Task: estimate the DFT-r2SCAN result for CCoInSc2 [No. 123].
Answer: mean Bader effective charge Q_B of Sc 1.56 e, mean Bader effective charge Q_B of Co 0.01 e, mean Bader effective charge Q_B of In -1.30 e and mean Bader effective charge Q_B of C -1.83 e

Q: What does DFT-r2SCAN give for C2O6SrTl [No. 15]?
A: The mean Bader effective charge Q_B of Tl is 1.24 e, the mean Bader effective charge Q_B of Sr is 1.71 e, the mean Bader effective charge Q_B of C is 2.33 e and the mean Bader effective charge Q_B of O is -1.27 e.

Q: What does DFT-r2SCAN give for Ag2CaF8Ru [No. 10]?
A: The mean Bader effective charge Q_B of Ag is 0.84 e, the mean Bader effective charge Q_B of Ca is 1.71 e, the mean Bader effective charge Q_B of Ru is 2.15 e and the mean Bader effective charge Q_B of F is -0.69 e.

Q: What does r2SCAN+U give for CoHgO8Pu2 [No. 65]?
A: The mean Bader effective charge Q_B of Hg is 1.15 e, the mean Bader effective charge Q_B of Co is 1.48 e, the mean Bader effective charge Q_B of Pu is 2.71 e and the mean Bader effective charge Q_B of O is -1.01 e.

Task: estimate the DFT-r2SCAN result for LiMgPdSb [No. 216].
Answer: mean Bader effective charge Q_B of Li 0.86 e, mean Bader effective charge Q_B of Mg 1.58 e, mean Bader effective charge Q_B of Pd -1.37 e and mean Bader effective charge Q_B of Sb -1.07 e

Task: estimate the r2SCAN+rVV10 result for S6Sb2Tl3Y [No. 12].
Answer: mean Bader effective charge Q_B of Tl 0.60 e, mean Bader effective charge Q_B of Y 2.00 e, mean Bader effective charge Q_B of Sb 1.29 e and mean Bader effective charge Q_B of S -1.06 e

Task: estimate the DFT-r2SCAN result for AgB2HfO6 [No. 15].
Answer: mean Bader effective charge Q_B of Ag 1.06 e, mean Bader effective charge Q_B of Hf 2.80 e, mean Bader effective charge Q_B of B 2.42 e and mean Bader effective charge Q_B of O -1.45 e

Q: What does r2SCAN+rVV10 give for CeK3La3S8 [No. 166]?
A: The mean Bader effective charge Q_B of K is 0.82 e, the mean Bader effective charge Q_B of La is 1.93 e, the mean Bader effective charge Q_B of Ce is 1.97 e and the mean Bader effective charge Q_B of S is -1.28 e.

Q: What does DFT-r2SCAN give for As6Ru7U4 [No. 229]?
A: The mean Bader effective charge Q_B of U is 1.57 e, the mean Bader effective charge Q_B of Ru is -0.35 e and the mean Bader effective charge Q_B of As is -0.64 e.

Task: estimate the DFT-r2SCAN result for double perovskite IrNaO6Pr2.
Answer: mean Bader effective charge Q_B of Na 0.86 e, mean Bader effective charge Q_B of Pr 2.23 e, mean Bader effective charge Q_B of Ir 1.99 e and mean Bader effective charge Q_B of O -1.22 e

Q: What does r2SCAN+U give for SrMn7O12 [Im-3]?
A: The mean Bader effective charge Q_B of Sr is 1.61 e, the mean Bader effective charge Q_B of Mn is 1.84 e and the mean Bader effective charge Q_B of O is -1.21 e.

Q: What does DFT-r2SCAN give for AlBaGaSr [No. 38]?
A: The mean Bader effective charge Q_B of Ba is 1.09 e, the mean Bader effective charge Q_B of Sr is 1.28 e, the mean Bader effective charge Q_B of Ga is -1.82 e and the mean Bader effective charge Q_B of Al is -0.55 e.

Q: What does DFT-r2SCAN give for MoSb2Sc6 [No. 189]?
A: The mean Bader effective charge Q_B of Sc is 1.33 e, the mean Bader effective charge Q_B of Mo is -3.78 e and the mean Bader effective charge Q_B of Sb is -2.10 e.

Task: estimate the DFT-r2SCAN result for Ca2InRh2 [No. 71].
Answer: mean Bader effective charge Q_B of Ca 1.34 e, mean Bader effective charge Q_B of Rh -1.31 e and mean Bader effective charge Q_B of In -0.05 e

Task: estimate the DFT-r2SCAN result for B2Ni8YZr [No. 191].
Answer: mean Bader effective charge Q_B of Y 1.70 e, mean Bader effective charge Q_B of Zr 1.75 e, mean Bader effective charge Q_B of Ni -0.35 e and mean Bader effective charge Q_B of B -0.31 e

Task: estimate the r2SCAN+rVV10 result for Cl12K2Sn5 [No. 12].
Answer: mean Bader effective charge Q_B of K 0.85 e, mean Bader effective charge Q_B of Sn 1.32 e and mean Bader effective charge Q_B of Cl -0.69 e

Task: estimate the r2SCAN+rVV10 result for Li2SnGeSe4 [Cm].
Answer: mean Bader effective charge Q_B of Li 0.89 e, mean Bader effective charge Q_B of Sn 0.95 e, mean Bader effective charge Q_B of Ge 1.04 e and mean Bader effective charge Q_B of Se -0.94 e

Task: estimate the r2SCAN+U result for F6MnSr [No. 163].
Answer: mean Bader effective charge Q_B of Sr 1.78 e, mean Bader effective charge Q_B of Mn 2.29 e and mean Bader effective charge Q_B of F -0.68 e

Task: estimate the r2SCAN+rVV10 result for C6H4N3NaO3S [No. 14].
Answer: mean Bader effective charge Q_B of Na 0.90 e, mean Bader effective charge Q_B of C 0.02 e, mean Bader effective charge Q_B of O -1.44 e, mean Bader effective charge Q_B of N -0.16 e, mean Bader effective charge Q_B of H 0.10 e and mean Bader effective charge Q_B of S 3.39 e

Task: estimate the r2SCAN+rVV10 result for NaPa2RbS5 [No. 140].
Answer: mean Bader effective charge Q_B of Rb 0.83 e, mean Bader effective charge Q_B of Na 0.84 e, mean Bader effective charge Q_B of Pa 2.17 e and mean Bader effective charge Q_B of S -1.20 e

Task: estimate the DFT-r2SCAN result for RhRu4Y5 [No. 123].
Answer: mean Bader effective charge Q_B of Y 1.52 e, mean Bader effective charge Q_B of Ru -1.53 e and mean Bader effective charge Q_B of Rh -1.50 e

Q: What does DFT-r2SCAN give for Au2CuSr [No. 166]?
A: The mean Bader effective charge Q_B of Sr is 1.45 e, the mean Bader effective charge Q_B of Cu is 0.16 e and the mean Bader effective charge Q_B of Au is -0.81 e.

Q: What does r2SCAN+rVV10 give for K2MgTe2 [No. 72]?
A: The mean Bader effective charge Q_B of K is 0.80 e, the mean Bader effective charge Q_B of Mg is 1.59 e and the mean Bader effective charge Q_B of Te is -1.60 e.

Task: estimate the r2SCAN+U result for SrMg14NiO16 [Pmmm].
Answer: mean Bader effective charge Q_B of Sr 1.46 e, mean Bader effective charge Q_B of Mg 1.74 e, mean Bader effective charge Q_B of Ni 1.24 e and mean Bader effective charge Q_B of O -1.70 e

Q: What does DFT-r2SCAN give for Ca2Ga2Sr [No. 127]?
A: The mean Bader effective charge Q_B of Sr is 0.82 e, the mean Bader effective charge Q_B of Ca is 1.30 e and the mean Bader effective charge Q_B of Ga is -1.71 e.

Task: estimate the DFT-r2SCAN result for V4WCr3 [Pmmm].
Answer: mean Bader effective charge Q_B of V 0.54 e, mean Bader effective charge Q_B of W -1.06 e and mean Bader effective charge Q_B of Cr -0.36 e

Q: What does r2SCAN+rVV10 give for Au3Br4ClCs8 [No. 166]?
A: The mean Bader effective charge Q_B of Cs is 0.82 e, the mean Bader effective charge Q_B of Au is -0.78 e, the mean Bader effective charge Q_B of Br is -0.83 e and the mean Bader effective charge Q_B of Cl is -0.86 e.

Q: What does DFT-r2SCAN give for Al6GeRu5 [No. 71]?
A: The mean Bader effective charge Q_B of Ru is -2.28 e, the mean Bader effective charge Q_B of Al is 2.04 e and the mean Bader effective charge Q_B of Ge is -0.81 e.

Task: estimate the DFT-r2SCAN result for Ag3MnPd4 [No. 139].
Answer: mean Bader effective charge Q_B of Mn 0.94 e, mean Bader effective charge Q_B of Pd -0.29 e and mean Bader effective charge Q_B of Ag 0.07 e

Task: estimate the DFT-r2SCAN result for Fe3GaRh12 [No. 123].
Answer: mean Bader effective charge Q_B of Fe 0.79 e, mean Bader effective charge Q_B of Rh -0.25 e and mean Bader effective charge Q_B of Ga 0.68 e

Q: What does r2SCAN+U give for CaLa3Mn4O12 [No. 6]?
A: The mean Bader effective charge Q_B of Ca is 1.62 e, the mean Bader effective charge Q_B of La is 2.16 e, the mean Bader effective charge Q_B of Mn is 1.85 e and the mean Bader effective charge Q_B of O is -1.29 e.

Q: What does DFT-r2SCAN give for Au2Pd2Sc3 [No. 12]?
A: The mean Bader effective charge Q_B of Sc is 1.60 e, the mean Bader effective charge Q_B of Pd is -1.02 e and the mean Bader effective charge Q_B of Au is -1.37 e.